Computed values

Within MACE-MPA-0 (machine-learned potential), a (11-20)-oriented ordered Cd0.5Zn0.5S0.5Se0.5 surface (space group P3m1) (8.2 Å thick) is found to have a surface energy of 0.3 J/m².